gas-phase reaction Sn(iPr)(NMe2)3 + NH3 → Sn(NH2)(NMe2)3 + C3H8 by PBE0-D3(BJ) (remark: not checked against measurements; the barrier from the reactants' complex may be much higher) → one-step barrier height in enthalpy at 298 K with respect to the free reactants 155.7 kJ mol⁻¹, activation entropy ΔS‡ at 298 K and 1 bar, elementary step, referenced to the isolated reactants -158 J/(mol K)
OH-terminated α-cristobalite SiO2(101) bearing 4.9 single Si–OH groups per square nanometer, C atom (in C2H7AlN; bonded to 3 H and C) of the adsorbed product of the step O-AlEt2* + NH3 → O-AlEt(NH2)* + C2H6 (earlier: AlEt3 monomer binds at O-H and loses Et as C2H6), coverage 0.61 per nm² by r2SCAN ΔSCF on r2SCAN+rVV10 geometries (remark: its lab check passed, but had no case like this; the product may have lower forms) → C 1s binding energy (referenced to the vacuum level of the adsorbate-free surface, calibrated to one measured line) 289.75 eV
Ru(0001), with a full layer of H in fcc hollows, C atom (in C2H3; bonded to 2 H and C, and to Ru of the surface) of reacted C2H2 (turned into C2H3 (with H from the slab, on Ru)), coverage 0.99 per nm² by PBEsol ΔSCF on r2SCAN+rVV10 geometries (remark: not checked against measurements; other products may be lower) → ΔE_B(C 1s) relative to C2H2(g) (C bound to H and C) after adding Φ of the adsorbate-free surface -2.68 eV
surface reaction MoF5* + SiH3* ⟶ MoF4* + SiH3F* on the Si-terminated tetragonal MoSi2(112) slab by optB88-vdW//rev-vdW-DF2 (remark: this method puts whole depositions too far uphill) → ΔE_r (each adsorbed species calculated separately) 0.18 eV
m-zirconia, Tc atom occupying a Zr lattice site, in its lowest form at each charge by HSE06 (remark: the supercell may bias an open shell's anisotropy; not checked against measurements) → P_min (q = 0), lowest principal value of the elastic dipole tensor P_ij (P > 0 for expansion) -9.5 eV, intermediate eigenvalue of the elastic dipole tensor in charge state 0 (positive for lattice expansion) -2.2 eV, maximum eigenvalue of the elastic dipole tensor P_ij for q = 0 (positive = expansive) 2.3 eV
WSi2 (space group I4/mmm), C11b structure, in compression along [001], other stresses relaxed by RPBE (remark: past the first instability in r2SCAN) → σ_true (compression positive) at compressive strain ε = 30% 435.9 GPa
adsorbed layer of atomic chlorine on NiSi(010) (Ni/Si-terminated, cell axes b < a < c), 1.16 nm² cell by r2SCAN+rVV10//rev-vdW-DF2 (remark: not checked against measurements) → average formation energy per adsorbate at a coverage of 11.3 nm⁻², relative to gas-phase Cl2 -1.77 eV
single Fe atom on free-standing monolayer 1H-MoS2 doped with O at both S sites of one column by HSE06+rVV10 on r2SCAN+rVV10 geometries (remark: not checked against measurements) → energy barrier for passing through the monolayer from the landing site 3.03 eV
interface between Si4O5N2 and Si(001), Si dangling bond (backed by three Si, a model of the Pb1 centre) near the interface, 1.0 Å into the Si from interface 2, total charge -1, reaction: Si-H + H in a bond of the channel → bare Si + H2 by HSE06 (remark: one path at one site in one model; the bonds that change differ from those named; this method missed its lab check) → energy of the initial state relative to the neutral dangling bond alone, H2 in the gas and an electron at the conduction edge of Si -0.43 eV, energy of the transition state relative to the neutral dangling bond alone, H2 in the gas and an electron at the conduction edge of Si 0.98 eV, energy of the final state relative to the neutral dangling bond alone, H2 in the gas and an electron at the conduction edge of Si 0.47 eV
reaction CO* → C* + O* on Si-terminated MnP-type RhSi(011) (axes b < a < c) by RPBE//rev-vdW-DF2 (remark: a much lower path may exist) → activation energy from the adsorbed reactant 2.48 eV, transition-state energy relative to the gas-phase reactant 1.67 eV
Ir(111) with a quarter monolayer of O adsorbed at fcc hollows in a (2×2) pattern, Mo atom (bonded to 2 O and 2 Cl, and to O of the surface) of intact adsorbed MoO2Cl2, coverage 0.98 per nm² by PBEsol ΔSCF on r2SCAN+rVV10 geometries (remark: not checked against measurements; a bond of the surface opens; less sure for a transition metal in a compound) → binding-energy shift ΔE_B of the Mo 3d5/2 level from that of Mo bound to 2 O and 2 Cl in gaseous MoO2Cl2 after addition of the adsorbate-free surface's work function φ -3.47 eV
amorphous SiBCN network in which 8% of the atoms are hydrogen (simulation cell Si28B24N54C8H10), reaction Si-N + NH3 → Si-NH2 + H-N of one molecule with one Si-N bond, at one 1.75 Å bond picked as typical, with the attacked Si bonded to 4 N, and the leaving N to 3 Si at angles of 99° and 125° to the bond by rev-vdW-DF2 on r2SCAN+rVV10 geometries (remark: not checked against measurements; the glass is a bond-switching model; this glass's gap and easiest reactions may be those of defects) → ΔE(free molecule + empty glass → pre-reaction complex) -0.64 eV
clean W(110) surface, reaction C2H5O* + H2O → EtOH + OH* at a full inhibitor layer of ethanol (bound by EtOH → C2H5O* + ½ H2; 6.7 per nm²), 1.48 nm² cell, gas at 10 Pa by transition-state theory on r2SCAN+rVV10 (remark: this method missed its lab check on layers' densities and losses; includes a rearrangement of the surface) → base-10 logarithm of the Arrhenius A factor for reaction from the adsorbed precursor state in s⁻¹ at 250 °C 12.8, log10 of the forward rate constant from the adsorbed state (s⁻¹) at 250 °C 13.0
intermetallic Li3Pb (space group Fm-3m, no. 225), r2SCAN structure by r2SCAN + spin-orbit coupling → ρ₀λ figure of merit in the constant-mean-free-path approximation 15.9 ×10⁻¹⁶ Ω m²
YAG (Y3Al5O12) (space group Ia-3d), interstitial W by r2SCAN with HSE06 band edges (remark: a lower state may be missing; spin-orbit coupling matters here, and is left out; less sure for a partly filled d or f shell; a charge may not be stable; the host's gap may be too narrow) → double donor level (+2/+1) above E_v 4.70 eV, double donor level (+2/+1) below E_c 1.55 eV, donor level (+1/0) above E_v 4.82 eV, donor level (+1/0) below E_c 1.43 eV
Ti-substituted Hf0.5Zr0.5O2 with the tetragonal P42/nmc structure and an Ti cation fraction of 6.25%, clamped to the polar phase's (111) plane at +3% biaxial strain, in its own lowest orientation, one quasi-random Hf15Zr15Ti2O64 cell by r2SCAN+rVV10 (remark: the tetragonal cell is distorted, and is tetragonal only on average) → mean q_B(Ti) 2.35 e, mean q_B(Hf) 2.73 e, mean q_B(Zr) 2.70 e, mean q_B(O) -1.34 e
subsurface interstitial H under the Al/Sc-terminated Al3Sc(111) surface, 1.1 H atoms/nm², most stable site 2.15 to 4.3 Å deep by rev-vdW-DF2 → maximal displacement magnitude among host atoms 0.23 angstrom, host-lattice strain energy 0.20 eV
a-InZnO (In:Zn = 1:3), Zn atom (neighbours O at 1.92, 1.95 and 1.98 Å; H at 1.63 Å; nearest metal Zn at 2.82 Å; 1.63 Å from the defect) at an O vacancy holding two H (charge +1; as two H on metals; the missing O was bonded to 1 In and 3 Zn; nearest metals Zn at 1.9 Å, Zn at 2.1 Å, Zn at 2.2 Å, In at 2.4 Å and Zn at 3.0 Å) by HSE06 on r2SCAN geometries (remark: a learned potential made the glass; the structure isn't a minimum in HSE06; this form is never the stable one in HSE06) → s contribution to the local spin moment in the PAW sphere 0.008 electrons, n_p↑ − n_p↓ within the atomic PAW sphere 0.022 electrons, atomic d spin population ρ_d within the PAW radius 0.017 electrons
gas-phase reaction CH3CH(CH3)CHC(CH3)CH3 → Hdmpd + H2, Hdmpd: 2,4-dimethyl-1,3-pentadiene by r2SCAN+rVV10//PBE0-D3(BJ) (remark: the same calculation in ωB97M-V missed its lab check on main-group barriers) → activation enthalpy ΔH‡ at 298 K, one step 238.7 kJ mol⁻¹
step in which adsorbed CH3NC and adsorbed O react to give adsorbed CH2NC and adsorbed OH on Co(0001) by RPBE//rev-vdW-DF2 (remark: not checked against measurements) → ΔE_r (each adsorbed species calculated separately) 0.84 eV
NH/c-TaN(100), clean surface, distorted, coverage 0.65 per nm², intact by RPBE (remark: the same calculation in r2SCAN+rVV10 missed its lab check; the thin slab distorts; the surface is metastable, as it has a lower form) → E_ad (negative values indicate attraction to the surface) -4.82 eV
β-Si3N4(0001) with surface group densities of 6.0 nm⁻² (OH) and 6.0 nm⁻² (NH), bis(acetylacetonato)dicarbonylruthenium adsorbed, 1.50 nm² cell by transition-state theory on r2SCAN+rVV10 (remark: not checked against measurements; the slab has a lower form) → E_a(molecular desorption, 250 °C) in the Arrhenius rate law 0.81 eV, log10 of the frequency factor for molecular desorption in s⁻¹ at 250 °C 19.6, common logarithm of k_des in s⁻¹ for the molecularly adsorbed species leaving intact at 150 °C 10.0, common logarithm of k_des in s⁻¹ for the molecularly adsorbed species leaving intact at 250 °C 11.8, common logarithm of k_des in s⁻¹ for the molecularly adsorbed species leaving intact at 350 °C 13.1
the aqueous cleavage of the B-O bond of B(OH)2-OH by H2O2 (keeping its O-O bond), 3 further explicit waters, etchant at 1 mol/L, associative path by PBE0-D3(BJ)/SMD//B3LYP-D4 (remark: this method missed its lab check; the change with temperature is unreliable) → log10 of the Eyring rate constant per bond (s⁻¹) at 80 °C and 1 M etchant 2.9
monoclinic HfO2(010) sandwiched between TiN(001) electrodes with an excess of 3.7 O atoms/nm², Ti atom (bonded to 2 O at 1.91 to 2.51 Å and 5 N at 2.11 to 2.40 Å; bonded to the added O; 0.3 Å outside the electrode's outer plane) at interstitial O (2.0 Å into the monoclinic HfO2(010) from the electrode's outer plane) in a stack by LAK ΔSCF on r2SCAN geometries (remark: atoms' shifts narrowly missed their lab check; one small model of the interface; includes a wider rearrangement of the stack) → ΔBE (Ti 2p, same atom, with defect minus without) 0.41 eV